Calculated properties

With DFT (r2SCAN), we obtain for rhombohedral IrNi2Ag intermetallic (R-3m) a lowest optical phonon at the zone centre (negative if imaginary) of 64.27 cm⁻¹.

With HSE06+BSE, we obtain for zinc blende AlN a refractive index at 589 nm with excitons of 2.274. Experimentally, AlN (phase not stated) has a refractive index of 2.2 (single crystal, approximate, nearly constant over 400-600 nm).